DFT results

* orthorhombic Hf0.5Zr0.5O2(100) on amorphous SiO2, Zr atom (bonded to 6 O at 2.02 to 2.33 Å; 2.3 Å from the defect's centre; 1.5 Å into the orthorhombic Hf0.5Zr0.5O2 from the interface) at an O vacancy (charge 0; 0.4 Å into the orthorhombic Hf0.5Zr0.5O2 from the interface) in a stack: PBEsol ΔSCF on HSE06 geometries (remark: atoms' shifts narrowly missed their lab check; one small model of the interface; the alloy is an ordered stand-in) Zr 3d core-level shift vs. the average line in pristine orthorhombic Hf0.5Zr0.5O2 0.08 eV, initial-state (ground-state) contribution to the Zr 3d CLS vs. the mean line in pristine orthorhombic Hf0.5Zr0.5O2 0.20 eV, Zr 3d final-state shift relative to the mean line of the defect-free orthorhombic Hf0.5Zr0.5O2 interior -0.12 eV